Simulation summary

compound & case & theory & remark & vertical hole photoionization energy of the defect in charge state +1 [eV] \\
\hline
monoclinic hafnium dioxide & defect pair of a vacancy on the O sublattice and Ca at the Hf position ($\mathrm{V_{O}}$–$\mathrm{Ca_{Hf}}$), O site with 3 Hf ligands, mean bond length 2.08 Å, net spin moment 1 μB when the charge is +1 and 0 μB when it is 0 & r²SCAN & one charge is never the lowest (negative U); one charge would lose its carrier to a band; the host also self-traps holes; such energies were too low in their lab check & 0.88 \\